{"compound": "BaMg2As2", "space_group": "I4/mmm", "system": "(100) surface, 12.9 Å film", "method": "DFT (PBEsol)", "ionization potential [eV]": 3.75}
{"compound": "Zr3Fe2Cu2P4", "space_group": "P-3m1, trigonal", "system": "Hf-for-Zr substitution (next to 6 Cu and 6 P), 1 of 9 replaced", "method": "r2SCAN meta-GGA", "density of states within about 0.4 eV of the Fermi level [states/eV per atom]": 0.446}
{"compound": "Ti4Ru5Ga", "space_group": "P4/mmm, tetragonal", "system": "Si-for-Ga substitution, 1 of 4 replaced", "method": "HSE06 hybrid DFT", "substitution energy [eV]": -0.67}
{"compound": "(11-20)-oriented SrNi2F6 surface", "space_group": "P-31m, trigonal", "system": "film 5.2 angstroms in thickness", "method": "r²SCAN+rVV10", "largest spin moment on one atom [μB]": 1.709}
{"compound": "TiNiAl2", "space_group": "P3m1", "system": "neutral Al-on-Ti antisite, 36-atom cell", "method": "r2SCAN meta-GGA", "density of states within about 0.4 eV of the Fermi level [states/eV per atom]": 0.589}
{"compound": "Ag2ZnSiS4", "space_group": "Pc, monoclinic", "system": "Cd-for-Zn substitution, 1 of 4 replaced", "method": "PBE0-1/3", "calculated widest gap near the Fermi level [eV]": 4.190, "calculated gap between filled and empty levels [eV]": 4.190, "expt.": "undoped Ag2ZnSiS4 (monoclinic, Pc): band gap 3.28 eV (direct)"}
{"compound": "Pb3TiSn2O9", "space_group": "P3m1", "method": "r2SCAN meta-GGA", "lattice constant a [Å]": 5.722, "lattice constant c [Å]": 7.061}
{"compound": "TlCu2InCl6", "space_group": "R-3", "system": "Ti substituting for In, 1 in 4", "method": "DFT (PBEsol)", "substitution energy [eV]": -1.76}
{"compound": "Co2AlSi2", "space_group": "P-3m1, trigonal", "method": "HLE17", "density of states within about 0.4 eV of the Fermi level [states/eV per atom]": 0.327}
{"compound": "(110)-oriented Sr3CaZn2 surface", "space_group": "P4/mmm, tetragonal", "system": "film 8.2 angstroms in thickness", "method": "optB88-vdW", "surface energy [J/m2]": 0.80}
{"compound": "MgSc2B6", "space_group": "P6/mmm", "system": "(10-10) surface, 9.3 Å film", "method": "WC", "work function [eV]": 3.52}
{"compound": "(010)-oriented Ba2Ir2BGe2 surface", "space_group": "C2/m, monoclinic", "system": "film 8.6 angstroms in thickness", "method": "PET-OMAD-S (machine-learned potential)", "surface energy [J/m2]": 1.14}
{"compound": "Ta2NbP", "system": "(010) film, about 14 Å thick (on the ordered crystal's own axes), with Mo for the outermost Nb", "method": "DFT (PBEsol)", "density of states within about 0.2 eV of the Fermi level [states/eV per atom]": 0.659}
{"compound": "(100)-oriented InPS2Se2 surface", "space_group": "C2, monoclinic", "system": "film 11.8 angstroms in thickness", "method": "DFT (PBEsol)", "electron affinity [eV]": 4.40}
{"compound": "(101)-oriented MgPt5Zn4 surface", "space_group": "P4/mmm, tetragonal", "system": "film 8.5 angstroms in thickness", "method": "DFT-LDA", "remark": "doubtful: it includes the strain energy of another functional's geometry", "surface energy [J/m2]": 2.08}
{"compound": "(001)-oriented Ca2FeN2 surface", "space_group": "C2/m, monoclinic", "system": "film 22.5 angstroms in thickness", "method": "DFT (PBEsol)", "remark": "not the ground state", "surface energy [J/m2]": 1.19}
{"compound": "Cs2TlMnCl6", "space_group": "Fm-3m, cubic", "method": "HSE06 hybrid DFT", "remark": "doubtful: it includes the strain energy of another functional's geometry", "formation energy [eV/atom]": -1.58}
{"compound": "V2Ru3Ir3", "space_group": "Pm", "system": "neutral V-on-Ru antisite (site 1 of 3), 32-atom cell", "method": "HSE06 hybrid DFT", "density of states within about 0.4 eV of the Fermi level [states/eV per atom]": 0.614}
{"compound": "(010)-oriented CsBC2F8 surface", "space_group": "P21/m, monoclinic", "system": "film 11.3 angstroms in thickness", "method": "AM05", "electron affinity [eV]": 0.55}
{"compound": "Y3Rh3In2", "space_group": "P63/mcm", "system": "neutral Y vacancy, 32-atom cell", "method": "r2SCAN meta-GGA", "density of states within about 0.4 eV of the Fermi level [states/eV per atom]": 0.592}
{"compound": "Nb2CuZn3", "space_group": "P63/mmc, hexagonal", "method": "DFT (PBEsol)", "elastic constant C33 [GPa]": 273.0, "elastic constant C44 [GPa]": 84.79, "Poisson's ratio (Hill average)": 0.280, "longitudinal speed of sound in a polycrystal [km/s]": 5.647, "transverse speed of sound in a polycrystal [km/s]": 3.121, "elastic Debye temperature [K]": 427.9}
{"compound": "CaNi4Si6", "space_group": "I-42m, tetragonal", "system": "Sb-for-Si substitution (8-fold site), 1 of 18 replaced", "method": "DFT-LDA", "density of states within about 0.4 eV of the Fermi level [states/eV per atom]": 0.375}
{"compound": "Zr2Co12Si7", "space_group": "P-6, hexagonal", "system": "Sb-for-Si substitution (site 1 of 3), 1 of 14 replaced", "method": "r2SCAN meta-GGA", "remark": "doubtful: the cells may be in different spin or electronic states, so their differences needn't come from the stated change", "lattice constant a [Å]": 9.034, "lattice constant c [Å]": 3.606, "mean distance from the doped site to its 3 nearest neighbours [Å]": 2.334, "change in volume per atom [%]": 2.870}
{"compound": "B27 titanium monosilicide", "system": "Mg-for-Si substitution, with 12.5% magnesium", "method": "r2SCAN meta-GGA", "lattice constant a [Å]": 6.569, "lattice constant b [Å]": 3.676, "lattice constant c [Å]": 5.053, "mean distance from the doped site to its 9 nearest neighbours [Å]": 2.691, "change in volume per atom [%]": 3.496}